First-principles data

WRb₂F₄Cl₂ [#12], I incorporated on the Cl sublattice, substitution level 1/8
functional: HSE06
density of states within about 0.4 eV of the Fermi level: 0.024 states/eV per atom

Al₂Cu₃CoHf₂ [#156], neutral missing Cu atom (next to 3 Al, 1 Co, 3 Cu and 4 Hf), supercell size: 32 atoms
functional: r2SCAN
density of states within about 0.4 eV of the Fermi level: 0.516 states/eV per atom

Ti₂CaO₄ [#63], Sr incorporated on the Ca sublattice, substitution level 1/6
functional: r2SCAN
density of states within about 0.4 eV of the Fermi level: 0.414 states/eV per atom

Ta₃ZrC₄ [#166], neutral missing Ta atom (site 2 of 2), supercell size: 32 atoms
functional: r2SCAN
density of states within about 0.4 eV of the Fermi level: 0.234 states/eV per atom

Ru₂LaSb₂ [#67]
functional: HISS
density of states within about 0.4 eV of the Fermi level: 0.421 states/eV per atom

MgRuNi2C [P4/mmm]
functional: r2SCAN
remark: doubtful: the average over energy may be far from the value at the Fermi level itself, and can even change the other way
density of states within about 0.4 eV of the Fermi level: 0.439 states/eV per atom

PtNiNb₄ [#99]
functional: r2SCAN+rVV10
density of states within about 0.4 eV of the Fermi level: 0.827 states/eV per atom
energy of mixing from Nb2Pt and Nb2Ni in the P4/nmm structure: -8.693 meV/atom

Cu₃Au₂ [#166]
functional: LDA
density of states within about 0.4 eV of the Fermi level: 0.260 states/eV per atom